Compound, Functional, Remark, Thermodynamic threshold (T = 0 K) [eV]
reaction Co(O₂CH)(g) + e⁻ → Co⁺(g) + O₂CH(g) + 2e⁻, r²SCAN-D4//ωB97X-D3(BJ), not checked against measurements, 11.65
ionizing collision of an electron with a free (SiH₃)₂O molecule producing SiH₂(OSiH₃) + H⁺ + 2e, B2GP-PLYP-D3(BJ)//ωB97X-D3(BJ), not checked against measurements, 17.44
gas-phase dissociative ionization e⁻ + ZnMe(OEt) → ZnMe⁺ + OEt + 2 e⁻, ωB97M-V//ωB97X-D3(BJ), not checked against measurements; a structure keeps a stray imaginary mode, 10.92
the gas-phase ion-pair formation e⁻ + YHCl2 → YCl2⁺ + H⁻ + e⁻, ωB97M-V//ωB97X-D3(BJ), not checked against measurements, 8.88